DFT results

Q: What does DD-PBE0 give for interstitial O in non-crystalline InGaZnO4 (site with a peroxide configuration at q = 0, O–Ga = 1.91 Å and O–In = 2.13 Å on one O, O–In = 2.19 and 2.33 Å on the other) (remark: a learned potential made the glass; not checked against measurements, and a related check on crystals missed; a single hole may be bound too weakly; one site in one model)?
A: The E_CBM - E(0/-) is 1.07 eV and the E(0/-) - E_VBM is 2.44 eV.